First-principles data

Rh$_3$Bi$_2$S$_2$ (space group I2$_1$3) by r2SCAN => second-largest principal plasma energy ħω_p as a fraction of the largest 1, solar absorptance of a flat surface 47 %, visible light transmission (VLT) at 200 nm film thickness 0.00 %, −ε′/ε″ (555 nm) 0.00, reflectance at 555 nm 50 %, difference in reflectivity between polarization directions at a wavelength of 555 nm 0 points
Sb10S3 (space group R-3m) by r2SCAN (remark: only rough, in a semimetal) => second-largest principal plasma energy ħω_p as a fraction of the largest 1
Sc$_2$Pt$_4$GaGe (space group Amm2) by r2SCAN => second-largest principal plasma energy ħω_p as a fraction of the largest 0.60, solar absorptance of a flat surface 49 %, visible light transmission (VLT) at 10 nm film thickness 23 %, −ε′/ε″ (633 nm) 0.00, reflectance at 633 nm 51 %, difference in reflectivity between polarization directions at a wavelength of 633 nm 6 points
LaGeBi (space group Cmcm) by r2SCAN => second-largest principal plasma energy ħω_p as a fraction of the largest 0.88, solar absorptance of a flat surface 42 %, visible light transmission (VLT) at 10 nm film thickness 31 %, −ε′/ε″ (633 nm) 0.00, reflectance at 633 nm 50 %, difference in reflectivity between polarization directions at a wavelength of 633 nm 9 points
Sr$_3$Zn$_2$Bi$_4$ (space group C2/m) by r2SCAN => second-largest principal plasma energy ħω_p as a fraction of the largest 0.79, solar absorptance of a flat surface 60 %, visible light transmission (VLT) at 10 nm film thickness 26 %, −ε′/ε″ (633 nm) 0.00, reflectance at 633 nm 43 %, difference in reflectivity between polarization directions at a wavelength of 633 nm 11 points
TaW4 (space group I4/m) by r2SCAN => second-largest principal plasma energy ħω_p as a fraction of the largest 0.99, solar absorptance of a flat surface 38 %, visible light transmission (VLT) at 200 nm film thickness 0.00 %, −ε′/ε″ (555 nm) 0.00, reflectance at 555 nm 54 %, difference in reflectivity between polarization directions at a wavelength of 555 nm 2 points
LaMg$_4$Zn$_2$ (space group Cmmm) by r2SCAN => second-largest principal plasma energy ħω_p as a fraction of the largest 0.88, solar absorptance of a flat surface 30 %, visible light transmission (VLT) at 10 nm film thickness 23 %, −ε′/ε″ (633 nm) 0.58, reflectance at 633 nm 67 %, difference in reflectivity between polarization directions at a wavelength of 633 nm 7 points
AlB2-type titanium diboride by r2SCAN => second-largest principal plasma energy ħω_p as a fraction of the largest 1, solar absorptance of a flat surface 42 %, visible light transmission (VLT) at 10 nm film thickness 21 %, −ε′/ε″ (633 nm) 0.00, reflectance at 633 nm 57 %, difference in reflectivity between polarization directions at a wavelength of 633 nm 0 points
MnFeAl (space group P6$_3$/mmc) by r2SCAN+rVV10 => second-largest principal plasma energy ħω_p as a fraction of the largest 1, solar absorptance of a flat surface 43 %, visible light transmission (VLT) at 10 nm film thickness 26 %, −ε′/ε″ (633 nm) 0.00, reflectance at 633 nm 52 %, difference in reflectivity between polarization directions at a wavelength of 633 nm 1 points
SrIrIn2 (space group Cmcm) by r2SCAN+rVV10 => second-largest principal plasma energy ħω_p as a fraction of the largest 0.97, solar absorptance of a flat surface 43 %, visible light transmission (VLT) at 10 nm film thickness 35 %, −ε′/ε″ (633 nm) 0.32, reflectance at 633 nm 55 %, difference in reflectivity between polarization directions at a wavelength of 633 nm 25 points
Li$_3$YIn$_4$ (space group R$\bar{3}$m) by r2SCAN+rVV10 => second-largest principal plasma energy ħω_p as a fraction of the largest 1, solar absorptance of a flat surface 31 %, −ε′/ε″ (300 nm) 0.83
Ni$_9$SiSb$_2$ (space group P4/mmm) by r2SCAN => second-largest principal plasma energy ħω_p as a fraction of the largest 1, solar absorptance of a flat surface 39 %, visible light transmission (VLT) at 10 nm film thickness 25.3 %, −ε′/ε″ (555 nm) 0.52, reflectance at 555 nm 62 %, difference in reflectivity between polarization directions at a wavelength of 555 nm 1 points
Mn$_2$Ni$_5$Ge (space group Pbam) by r2SCAN => second-largest principal plasma energy ħω_p as a fraction of the largest 0.89, solar absorptance of a flat surface 39 %, visible light transmission (VLT) at 10 nm film thickness 20 %, −ε′/ε″ (633 nm) 0.14, reflectance at 633 nm 60 %, difference in reflectivity between polarization directions at a wavelength of 633 nm 5 points
BaMg$_5$Au$_2$ (space group Immm) by r2SCAN => second-largest principal plasma energy ħω_p as a fraction of the largest 0.79, solar absorptance of a flat surface 27 %, visible light transmission (VLT) at 10 nm film thickness 33 %, −ε′/ε″ (633 nm) 1.05, reflectance at 633 nm 73 %, difference in reflectivity between polarization directions at a wavelength of 633 nm 9 points
Ti4Zn2O (space group C2/m) by r2SCAN => second-largest principal plasma energy ħω_p as a fraction of the largest 0.91, solar absorptance of a flat surface 45 %, visible light transmission (VLT) at 200 nm film thickness 0.00 %, −ε′/ε″ (555 nm) 0.00, reflectance at 555 nm 51 %, difference in reflectivity between polarization directions at a wavelength of 555 nm 7 points
SrRh6As4 (space group P-6m2) by r2SCAN => second-largest principal plasma energy ħω_p as a fraction of the largest 1, solar absorptance of a flat surface 47 %, visible light transmission (VLT) at 10 nm film thickness 20 %, −ε′/ε″ (633 nm) 0.00, reflectance at 633 nm 50 %, difference in reflectivity between polarization directions at a wavelength of 633 nm 4 points